* manganese(II) selenide (MnSe) (Pmc21, No. 26): LDA maximum first-shell bond length around selenium 2.417 Å
* MoTiZr2Se8 (P2/m, No. 10), uniaxial strain ε = -1.5% along [010]: PBE+D3(BJ) maximum first-shell bond length around selenium 2.670 Å, mean transverse normal strain 0.345 %
* SnZrS2Se2 (C2, No. 5), uniaxial strain ε = +1.5% along [010]: GGA-PBE maximum first-shell bond length around selenium 2.567 Å, mean transverse normal strain -0.856 %
* Mg3CdS2Se2 (Cmm2, No. 35), +1.5% (001) biaxial strain: GGA-PBEsol maximum first-shell bond length around selenium 2.622 Å, ε⊥ (normal to the (001) plane) -2.260 %